Computed values

Calculations on YSiTe3 (R-3) with G0W0 from r²SCAN (with r²SCAN's spin-orbit coupling added) yield a computed least direct gap by G0W0 with spin-orbit coupling of 2.20 eV and a computed excess of the least direct gap over the band gap by G0W0 with spin-orbit coupling of 0.32 eV.
Calculations on SrReO4 (I41/a) with r2SCAN meta-GGA yield a density of 6.31 g/cm³, an energy above competing phases of 5 meV/atom and a cohesive energy of 5.82 eV/atom.
With r²SCAN+rVV10, we obtain for Zn3HgBaTe5 (P2_13, No. 198) a density of 6.26 g/cm³, an energy above competing phases of 65 meV/atom and a cohesive energy of 2.77 eV/atom.
With r2SCAN meta-GGA, we obtain for V2ZnO4 (Fd-3m, No. 227) a bulk modulus of 197 GPa.
With r2SCAN meta-GGA, we obtain for Al9O16As (P2_1, No. 4) a formation energy of -3.0 eV per atom.
With derived from the study of a defect (r²SCAN, against HSE06's band edges), and from the study of self-trapping (r²SCAN, with the carrier's self-interaction removed), we obtain for sodium metasilicate (Cmc2_1, No. 36) a cost of replacing a hole by a proton of -0.60 eV.
With r²SCAN+rVV10, we obtain for CsAuSn14Te14 (I4/m) a net magnetic moment of 0.0 μB per atom.
With r2SCAN meta-GGA, we obtain for ordered Mg0.2Zn0.8S (Pmn2_1, No. 31) a volume of 20 Å³ per atom.